compound	space group	case	theory	result
Mo3 S6 Se2 V1	P-6m2	Sb-for-S substitution (site 2 of 3), 1 in 18	r²SCAN+rVV10	DOS within ~0.4 eV of EF 0.206 states/eV per atom; spin polarization near the Fermi level -1.89 %; net spin magnetic moment per cell 3.484 μB; maximum spin magnetic moment on a single atom 1.026 μB
HfPtGa6	R-3m	neutral Pt vacancy, 32-atom cell	r²SCAN+SOC	DOS within ~0.4 eV of EF 0.326 states/eV per atom
Nb1 Rh3 Ti2	P4/mmm	neutral Rh on the Ti site, 24-atom cell	optB86b-vdW	DOS within ~0.4 eV of EF 0.868 states/eV per atom
Au13 Pt2	P-1	neutral Au vacancy (site 6 of 7), 30-atom cell	r²SCAN+SOC	DOS within ~0.4 eV of EF 0.332 states/eV per atom